Computed values

crystal & symmetry & functional & unit-cell parameter a [angstrom] & unit-cell edge length c [angstrom] & density ρ [g/cm^3] & mean nearest-neighbour (NN) spacing [angstrom] & shortest Ge–X distance (X in the first shell) [angstrom] & largest Ge–ligand distance in the first coordination shell [angstrom] \\
\hline
rhombohedral Ge$_4$S$_7$Sb$_2$ & R$\bar{3}$m & r²SCAN+rVV10 & 3.833 & 65.23 & 4.553 & 2.671 & 2.676 & 2.712 \\